DFT results

| formula | space group | case | method | remark | result |
|---|---|---|---|---|---|
| HfN | #225 | aluminum diffusion by exchange with a vacancy, substituting for Hf, as a complex with a vacant Hf site | r²SCAN | - | aluminum Bader net charge in the minimum-energy state 2.52 e; m_Al, lowest-energy state 0.0 μB; ground-state relaxation volume -7.8 Å³; shortest Al-N distance in the lowest-energy state 2.00 angstrom |
| Pd5ZnP | #123 | - | RPBE + Boltzmann transport | the same calculation in r2SCAN missed its lab check | electron-phonon resistivity at 673 K along [100] 36.1 μΩ-cm; c-axis phonon-limited resistivity at 673 K 30.3 μΩ-cm; average electrical resistivity over crystal directions at 673 K, phonon scattering only 33.9 μΩ-cm |